Computed values

DFT-r2SCAN gives LuNi$_{2}$Si$_{2}$ (space group No. 139) a current spin polarisation (positive for majority spin) of 0.0 %, a smallest principal plasma frequency of 4.65 eV, a maximum plasma frequency over all directions of 6.06 eV, a ρ$_{0λ}$ of 9.8 10⁻¹⁶ Ω m², a best-axis ρλ product of 7.5 10⁻¹⁶ Ω m² and a highest ρλ among the transport axes of 11.5 10⁻¹⁶ Ω m². DFT-HSE06 predicts that HgTaS$_{2}$ (space group No. 187) has a V/N of 23.0 Å3/atom. r2SCAN+rVV10 predicts that TiIrP (space group No. 216) has a static relative permittivity of 23.1. r2SCAN+D4 gives bismuth sulfoiodide (space group No. 59) an electron density-of-states effective mass of 1.18 m₀, a smallest splitting between the lowest and next conduction bands near the conduction band minimum of 0.00 eV, an electron effective mass in the lightest direction of 0.09 m₀, a maximum directional electron effective mass of 2.81 m₀, an energy separation to the next conduction band at the CBM of 0.00 eV and a density of states effective mass of holes m$_{dh}$ of 2.90 m₀. DFT-PBEsol predicts that Pd$_{2}$Ga$_{3}$ (space group No. 164) has a mean linear thermal expansion coefficient at 300 K (full QHA, PBEsol) of 14.5 ×10⁻⁶ K⁻¹ and a proportion of the expansion from γ > 0 modes offset by γ < 0 modes at 300 K in PBEsol of 1 %. DFT-HSE06 gives LiBa$_{2}$TcO$_{6}$ (space group No. 225) a computed direct band gap of 2.30 eV. DFT-PBEsol gives ScPd3Ag (space group Cm) a ρ of 9.93 g/cc and a DOS at E$_{F}$ of 0.64 per eV per atom. r2SCAN+U gives ZnFe6O7 (space group C2) a V/N of 10.2 Å3/atom.